Crystal & Space group & Functional & Result \\
\hline
BaI4Zn & P21/c, No. 14 & r²SCAN & modulus of elasticity in shear 6 GPa; elastic modulus (E) 15 GPa \\
CaIr2Si2 & I4/mmm & r²SCAN & computed E_g 0.00 eV \\